SrSiVBiO8 (space group P3, No. 143) was studied in r2SCAN (remark: doubtful), where its directionally averaged hole effective mass (harmonic mean) equals 2.419 m0.
K2Na2Ag2SbBi (space group Pm) was studied in LDA, where its directionally averaged hole effective mass (harmonic mean) equals 0.598 m0 and its enthalpy of mixing ΔH_mix from the Amm2 end members Na4Ag2SbBi and K4Ag2SbBi equals 26.71 meV atom⁻¹.